Calculations on 197Au Mössbauer spectroscopy of AuS2O6F2 (P-1) with r²SCAN+rVV10 yield an Au quadrupole splitting of -0.74 mm/s, an Au-site Vzz of -6.89 ×10²¹ V/m² and an EFG asymmetry parameter η at the Au site of 0.31.
With r²SCAN, we obtain for 197Au Mössbauer spectroscopy of AuNi4Sc5 (P4/mmm) an Au quadrupole splitting of -0.69 mm/s, an Au-site Vzz of -6.54 ×10²¹ V/m² and an EFG asymmetry parameter η at the Au site of 0.00.
Calculations on 193Ir Mössbauer spectroscopy of AuIrNi2 (P4/mmm) with r²SCAN yield an Ir quadrupole splitting of 0.30 mm/s, an Ir-site Vzz of 1.92 ×10²¹ V/m² and an EFG asymmetry parameter η at the Ir site of 0.00.
Calculations on the 193Ir Mössbauer spectrum of IrZn2Ga (P63/mmc) with r²SCAN yield an Ir quadrupole splitting of -2.41 mm/s, an Ir-site Vzz of -15.6 ×10²¹ V/m² and an EFG asymmetry parameter η at the Ir site of 0.00.
Calculations on the 197Au Mössbauer spectrum of K6AuI5 (C2/m) with r²SCAN+rVV10 yield an Au quadrupole splitting of 0.02 mm/s, an Au-site Vzz of 0.127 ×10²¹ V/m² and an EFG asymmetry parameter η at the Au site of 0.97.
Calculations on the 197Au Mössbauer spectrum of Y6Cu5Au (Cmmm) with r²SCAN yield an Au quadrupole splitting of 0.11 mm/s.
Calculations on 193Ir Mössbauer spectroscopy of ZnPtIrCa2 (Imm2) with r²SCAN yield an Ir quadrupole splitting of -5.10 mm/s, an Ir-site Vzz of -31.9 ×10²¹ V/m² and an EFG asymmetry parameter η at the Ir site of 0.48.
Calculations on 197Au Mössbauer spectroscopy of AuFr3Se2 (R-3c) with r²SCAN+rVV10 yield an Au quadrupole splitting of -5.66 mm/s, an Au-site Vzz of -53.4 ×10²¹ V/m² and an EFG asymmetry parameter η at the Au site of 0.00.
With r²SCAN, we obtain for 193Ir Mössbauer spectroscopy of IrPdBa2O6 (C2/m) an Ir quadrupole splitting of 5.26 mm/s, an Ir-site Vzz of 33.3 ×10²¹ V/m² and an EFG asymmetry parameter η at the Ir site of 0.40.
With r²SCAN, we obtain for 193Ir Mössbauer spectroscopy of Sn5Ir6B2 (P-62m) an Ir quadrupole splitting of -2.33 mm/s, an Ir-site Vzz of -13.3 ×10²¹ V/m² and an EFG asymmetry parameter η at the Ir site of 0.93.
Calculations on the 197Au Mössbauer spectrum of Cu14AuZn (Amm2) with r²SCAN yield an Au quadrupole splitting of -0.61 mm/s, an Au-site Vzz of -5.58 ×10²¹ V/m² and an EFG asymmetry parameter η at the Au site of 0.44.
Calculations on 197Au Mössbauer spectroscopy of AuNi2Ba8 (C2/m) with r²SCAN yield an Au quadrupole splitting of 0.98 mm/s, an Au-site Vzz of 8.60 ×10²¹ V/m² and an EFG asymmetry parameter η at the Au site of 0.70.
Calculations on 193Ir Mössbauer spectroscopy of PtIrNi6 (P4/mmm) with r²SCAN yield an Ir quadrupole splitting of -0.21 mm/s, an Ir-site Vzz of -1.36 ×10²¹ V/m² and an EFG asymmetry parameter η at the Ir site of 0.00.
With r²SCAN, we obtain for 197Au Mössbauer spectroscopy of AuPd2La (R-3m) an Au quadrupole splitting of 3.05 mm/s, an Au-site Vzz of 28.7 ×10²¹ V/m² and an EFG asymmetry parameter η at the Au site of 0.00.
With r²SCAN, we obtain for 197Au Mössbauer spectroscopy of Zn4AuNi5 (P4/mmm) an Au quadrupole splitting of 0.24 mm/s, an Au-site Vzz of 2.26 ×10²¹ V/m² and an EFG asymmetry parameter η at the Au site of 0.00.
With r²SCAN, we obtain for 193Ir Mössbauer spectroscopy of IrLa4 (Cmce) an Ir quadrupole splitting of 0.99 mm/s, an Ir-site Vzz of 6.13 ×10²¹ V/m² and an EFG asymmetry parameter η at the Ir site of 0.50.
Calculations on the 197Au Mössbauer spectrum of Pt2Ag6Au (C2/m) with r²SCAN yield an Au quadrupole splitting of 1.34 mm/s, an Au-site Vzz of 12.7 ×10²¹ V/m² and an EFG asymmetry parameter η at the Au site of 0.04.
Calculations on the 197Au Mössbauer spectrum of RhAu2Bi8 (C2/m) with r²SCAN+rVV10 yield an Au quadrupole splitting of -1.50 mm/s, an Au-site Vzz of -13.9 ×10²¹ V/m² and an EFG asymmetry parameter η at the Au site of 0.33.
With r²SCAN, we obtain for 193Ir Mössbauer spectroscopy of IrNi (C2/m) an Ir quadrupole splitting of 0.99 mm/s, an Ir-site Vzz of 6.33 ×10²¹ V/m² and an EFG asymmetry parameter η at the Ir site of 0.33.
Calculations on 193Ir Mössbauer spectroscopy of Ga4Pt3IrLa2 (P-4m2) with r²SCAN yield an Ir quadrupole splitting of 0.97 mm/s, an Ir-site Vzz of 6.29 ×10²¹ V/m² and an EFG asymmetry parameter η at the Ir site of 0.00.
With r²SCAN, we obtain for the 197Au Mössbauer spectrum of Pd2AuO4 (I41/a) an Au quadrupole splitting of 0.30 mm/s, an Au-site Vzz of 2.86 ×10²¹ V/m² and an EFG asymmetry parameter η at the Au site of 0.00.
With r²SCAN+rVV10, we obtain for 119Sn Mössbauer spectroscopy of SnIn4Te3 (I4/mcm) a Sn quadrupole splitting of 0.28 mm/s, a Sn-site Vzz of -3.39 ×10²¹ V/m² and an EFG asymmetry parameter η at the Sn site of 0.00.
With r²SCAN, we obtain for 193Ir Mössbauer spectroscopy of Cu3IrLa2 (Fmmm) an Ir quadrupole splitting of 3.48 mm/s, an Ir-site Vzz of 20.7 ×10²¹ V/m² and an EFG asymmetry parameter η at the Ir site of 0.76.
With r²SCAN, we obtain for the 193Ir Mössbauer spectrum of TaRhIr (P63/mmc) an Ir quadrupole splitting of -2.20 mm/s, an Ir-site Vzz of -14.3 ×10²¹ V/m² and an EFG asymmetry parameter η at the Ir site of 0.00.